First-principles data

Co1 P1 W1 (space group Pnma), (0 0 1) face, 13.4 Å thick film | vdW-DF | work function Φ 4.14 eV
MoC (space group F-43m), (110) surface, 4.9 Å film | PBE | work function Φ 4.71 eV [measured: MoC (phase not stated): work function 3.8 eV]
TaSiC2 (space group P63mc), (11-20) surface, 4.8 Å film | PBEsol | work function Φ 4.27 eV
C (space group R-3m), sheet, 2 layers | LDA (remark: doubtful) | work function Φ 4.50 eV [measured: C (graphene): work function 4.5 eV (monolayer, neutral graphene)]